Computed values

Task: estimate the r2SCAN result for the (110) face of Ni3Sr2 (Cmce, #64) (4.5 Å thick film).
Answer: average nearest-neighbor distance ⟨d_NN⟩ 2.593 Å, film thickness measured between the outermost atomic centers 3.490 Å and closest atom–atom distance 2.322 Å

Q: What does r2SCAN give for the (110) face of InZnNiPd (F-43m, #216) (8.7 Å thick film)?
A: The average nearest-neighbor distance ⟨d_NN⟩ is 2.581 Å, the film thickness measured between the outermost atomic centers is 7.242 Å and the closest atom–atom distance is 2.502 Å.

Task: estimate the r2SCAN result for the (010) face of LaBa3O4 (C2/m, #12) (3.8 Å thick film).
Answer: average nearest-neighbor distance ⟨d_NN⟩ 2.334 Å, film thickness measured between the outermost atomic centers 2.825 Å and closest atom–atom distance 2.206 Å

Q: What does r2SCAN give for the (100) face of CuMoTi (P4/nmm, #129) (6.2 Å thick film)?
A: The average nearest-neighbor distance ⟨d_NN⟩ is 2.533 Å, the film thickness measured between the outermost atomic centers is 4.564 Å and the closest atom–atom distance is 2.476 Å.

Task: estimate the PBEsol result for the (100) face of NiCoSrP2 (I-4m2, #119) (3.8 Å thick film).
Answer: average nearest-neighbor distance ⟨d_NN⟩ 2.256 Å, film thickness measured between the outermost atomic centers 3.126 Å and closest atom–atom distance 2.079 Å

Task: estimate the PBEsol result for the (001) face of MnCu4Te4 (I-42m, #121) (5.9 Å thick film).
Answer: average nearest-neighbor distance ⟨d_NN⟩ 2.480 Å, film thickness measured between the outermost atomic centers 5.041 Å and closest atom–atom distance 2.443 Å

Q: What does r2SCAN give for the (001) surface of Hf6CuZn5 (Immm) (6.9 Å film)?
A: The average nearest-neighbor distance ⟨d_NN⟩ is 2.802 Å, the film thickness measured between the outermost atomic centers is 4.757 Å and the closest atom–atom distance is 2.771 Å.

Q: What does PBEsol give for the (10-10) face of Ga6YCa2 (P6/mmm, #191) (6.3 Å thick film) (remark: doubtful)?
A: The average nearest-neighbor distance ⟨d_NN⟩ is 2.731 Å, the film thickness measured between the outermost atomic centers is 4.504 Å and the closest atom–atom distance is 2.506 Å.

Q: What does r2SCAN give for the (100) face of Ga2MoTa2 (P4/mbm, #127) (6.7 Å thick film)?
A: The average nearest-neighbor distance ⟨d_NN⟩ is 2.596 Å, the film thickness measured between the outermost atomic centers is 5.702 Å and the closest atom–atom distance is 2.576 Å.

Q: What does HSE06 give for the (11-20) face of Sn2Pb3Se2Te3 (R3m, #160) (6.6 Å thick film)?
A: The average nearest-neighbor distance ⟨d_NN⟩ is 2.822 Å, the film thickness measured between the outermost atomic centers is 4.647 Å and the closest atom–atom distance is 2.528 Å.

Q: What does r²SCAN+D3(BJ) give for a sheet of SnGeBi4Te8 (Cm) (2 layers)?
A: The average nearest-neighbor distance ⟨d_NN⟩ is 3.019 Å, the thickness between the outermost atoms is 25.77 Å and the average interlayer distance d is 14.38 Å.

Task: estimate the r2SCAN result for the (001) face of NiAgO2 (C2/c, #15) (7.4 Å thick film).
Answer: average nearest-neighbor distance ⟨d_NN⟩ 1.928 Å, film thickness measured between the outermost atomic centers 5.621 Å and closest atom–atom distance 1.853 Å

Task: estimate the HSE06 result for the (11-20) face of ordered In0.5Al0.5P0.75As0.25 (P3m1, #156) (10.1 Å thick film).
Answer: average nearest-neighbor distance ⟨d_NN⟩ 2.423 Å, film thickness measured between the outermost atomic centers 8.763 Å and closest atom–atom distance 2.308 Å

Task: estimate the r2SCAN result for the (110) face of Zn4TaZr5 (P4/mmm, #123) (7.1 Å thick film).
Answer: average nearest-neighbor distance ⟨d_NN⟩ 2.831 Å, film thickness measured between the outermost atomic centers 4.960 Å and closest atom–atom distance 2.766 Å

Q: What does r2SCAN give for the (11-20) surface of BaNiCu2 (R-3m) (6.2 Å film)?
A: The average nearest-neighbor distance ⟨d_NN⟩ is 2.537 Å, the film thickness measured between the outermost atomic centers is 4.837 Å and the closest atom–atom distance is 2.353 Å.

Task: estimate the PBEsol result for the (001) face of Pd4Mn (I4/m, #87) (5.9 Å thick film) (remark: not the ground state).
Answer: average nearest-neighbor distance ⟨d_NN⟩ 2.685 Å, film thickness measured between the outermost atomic centers 3.854 Å and closest atom–atom distance 2.647 Å